DFT results

- ZnRuMn₂C in P4/mmm, tetragonal: GGA-PBEsol (remark: not the ground state) ΔH_f 0.0 eV atom⁻¹
- NbTi2O6 in P-31m: mBEEF ΔH_f -3.1 eV atom⁻¹